Computed values

amorphous InGaZnO4 of low density (4.75 g/cm³), Ga atom (bonded to 4 O; 3.99 Å from the defect) at an O vacancy (charge +2; the missing O was bonded to 1 Ga and 2 Zn; nearest metals Ga at 2.5 Å, Zn at 2.8 Å, Zn at 2.9 Å, In at 3.0 Å and Ga at 3.7 Å) by LAK on r²SCAN geometries (remark: such values missed their lab check; a learned potential made the glass) → ⁷¹Ga quadrupole coupling C_Q (eQV_zz/h) 12.2 MHz